Computed values

We ran HSE06 on the La–Nb complex (La<sub>Zr</sub>–Nb<sub>Zr</sub>) in monoclinic zirconia [P2<sub>1</sub>/c, no. 14] and found that its binding energy ((La<sub>Zr</sub>-Nb<sub>Zr</sub>)[+] formed from La<sub>Zr</sub>[0] + Nb<sub>Zr</sub>[+], energy cost of separating the pair) is 0.23 eV, its binding energy ((La<sub>Zr</sub>-Nb<sub>Zr</sub>)[0] formed from La<sub>Zr</sub>[-] + Nb<sub>Zr</sub>[+], energy cost of separating the pair) is 0.32 eV, its binding energy ((La<sub>Zr</sub>-Nb<sub>Zr</sub>)[-] formed from La<sub>Zr</sub>[-] + Nb<sub>Zr</sub>[0], energy cost of separating the pair) is 0.11 eV and its binding energy ((La<sub>Zr</sub>-Nb<sub>Zr</sub>)[2-] formed from La<sub>Zr</sub>[-] + Nb<sub>Zr</sub>[-], energy cost of separating the pair) is -0.07 eV.
We ran r2SCAN on β-quartz silica(11-22) (O-terminated, with Si beneath, from the bulk band edges) and found that its VBM depth below vacuum is 9.05 eV. In experiments on SiO2 (amorphous), the ionisation energy is 9.4 eV.
We ran r2SCAN with HSE06 band edges on La substituting for Ba (La<sub>Ba</sub>) in trigonal barium metatantalate [P-31m, no. 162] and found that its unpaired-electron count n<sub>unp</sub> at a net charge of +1 is 0.00, its unpaired-electron count n<sub>unp</sub> at a net charge of 0 is 1 and its unpaired-electron count n<sub>unp</sub> at a net charge of -1 is 0.00.
When monoclinic Ba<sub>3</sub>P<sub>3</sub>N<sub>7</sub>(010) [P2/c, no. 13] (terminated by 2 Ba, with N beneath, from the bulk band edges) is calculated with r2SCAN, the VBM depth below vacuum is 2.01 eV.